Computed values

optB88-vdW//rev-vdW-DF2 gives SiH2F2 adsorbed on Si-terminated Mo3Si(110) (remark: the same calculation in rev-vdW-DF2 missed its lab check on binding energies) a harmonic free energy of adsorption at 10 Pa (200 °C) of -0.06 eV, a harmonic free energy of adsorption at 10 Pa (300 °C) of 0.21 eV and a harmonic free energy of adsorption at 10 Pa (400 °C) of 0.47 eV.

optB88-vdW//rev-vdW-DF2 predicts that Al/Sc-terminated Al3Sc(111) with adsorbed AlH2(CH3) (remark: the same calculation in rev-vdW-DF2 missed its lab check on binding energies; some starts fell apart, so it may be short-lived) has a harmonic free energy of adsorption at 10 Pa (200 °C) of -0.66 eV, a harmonic free energy of adsorption at 10 Pa (300 °C) of -0.41 eV and a harmonic free energy of adsorption at 10 Pa (400 °C) of -0.16 eV.